Simulation summary

crystal & space group & system & functional & remark & result \\
\hline
Cu$_{2}$GaN$_{2}$I & I$\bar{4}$m2, #119 & in the unit cell of Cu$_{2}$AlN$_{2}$I & GGA-PBE & - & density of electronic states g(E) within roughly 0.2 eV on either side of the Fermi level 0.438 states/eV per atom \\
HfMoS$_{4}$ & P$\bar{6}$m2, #187 & -1% (0001) biaxial strain & LDA+SOC & doubtful & density of electronic states g(E) within roughly 0.2 eV on either side of the Fermi level 0.128 states/eV per atom \\
Ag3Cu3Al2 & Pmm2 & - & GGA-PBE & - & density of electronic states g(E) within roughly 0.2 eV on either side of the Fermi level 0.323 states/eV per atom \\
Zr2SiGe & Immm & - & GGA-PBE & - & density of electronic states g(E) within roughly 0.2 eV on either side of the Fermi level 0.447 states/eV per atom; average v$_{F}$ 4.189 10⁵ m/s \\